Calculated properties

Ag7Ga2 in P-3m1, +1% uniaxial strain along [0001] | r2SCAN meta-GGA | mean transverse strain: -0.316 %
TlInBiH in P3m1 | rev-vdW-DF2 | volume: 26.5 Å³/atom